C2TaV [R-3m], (11-20) face, 4.6 Å thick / GGA-PBE / specific surface energy 3.3 J m⁻²
GeHfO8Zr2 [I-4] / LDA / volume 10 A^3/atom
YNbO4 [P21], (100) surface, 10.2 Å film / GGA-PBE / E_vac − E_CBM 4.2 eV
Cd2Hg2MgS2Te3 [Cm] / r²SCAN (remark: doubtful: it includes the strain energy of another functional's geometry) / mixing energy relative to Cd3Hg2S2Te3 and Mg3Hg2S2Te3 in the Cm structure -22.64 meV atom⁻¹
ClCs2I [R-3m], neutral chlorine interstitial (Cl_i), supercell size: 28 atoms / LDA / maximum host-atom displacement 0.345 Å
Mg5S6Zn [C2/m], neutral magnesium on the sulfur site (Mg_S) (next to 6 Mg), supercell size: 24 atoms / LDA / maximum atom-resolved spin moment 0.004 μ_B
LaLiP2Sn [Pmmm], hafnium substituting for lanthanum (Hf_La), 25% Hf substitution / GGA-PBEsol / a-axis lattice constant 3.940 Å / unit-cell parameter b 3.856 Å / length of lattice vector c 6.488 Å / average bond length at the dopant site (8 nearest neighbors) 2.826 Å / relative change in volume per atom -3.688 %
B2C2Y [P4/mbm], tantalum substituting for yttrium (Ta_Y), 1 in every 8 substituted / PET-OMAD-S (machine-learned potential) / energy of substitution 3.7 eV
NbO5Ta [P2_1/m], vanadium substituting for tantalum, 1 in every 4 substituted / GGA-PBEsol / a-axis lattice constant 3.830 Å / unit-cell parameter b 7.588 Å / length of lattice vector c 6.848 Å / average bond length at the dopant site (6 nearest neighbors) 1.951 Å / relative change in volume per atom -1.879 %
SnPtTe4 [P2/m], Sb substituting for Sn, 1 in 4 / optB88-vdW (remark: doubtful: it includes the strain energy of another functional's geometry) / energy of substitution 0.4 eV
Be3CS [P3m1], Cl substituting for S, under -1.2% of biaxial strain in the (0001) plane (on the ordered crystal's own axes), 16.7% Cl / PBE+D3(BJ) / a-axis lattice constant 3.085 Å
Cr2Tl [I4/mmm], (100) face, 6.1 Å thick / vdW-DF-cx (remark: doubtful) / work function φ 4.2 eV
LiPF6 (lithium hexafluorophosphate) [R-3], neutral lithium interstitial (Li_i), biaxially strained by +3% in the (0001) plane (ordered-cell indices), supercell of 32 atoms / PBEsol+D3 / total spin moment ms of the cell 1 μ_B / maximum atom-resolved spin moment 0.377 μ_B
L12 MnPt3, chromium substituting for manganese (Cr_Mn), 1 in every 8 substituted / GGA-PBE / energy of substitution 0.5 eV
GeSi3W2 [P2/m], antimony substituting for germanium (Sb_Ge), 1 in every 4 substituted / rev-vdW-DF2 / electronic density of states near the Fermi level (within about 0.4 eV) 0.191 states/eV per atom
HfO8Si2Zr [I-4m2], neutral hafnium on the silicon site (Hf_Si) (site 2 of 2), 36-atom supercell, elemental reference states / SevenNet-0 (machine-learned potential) / defect formation energy 0.9 eV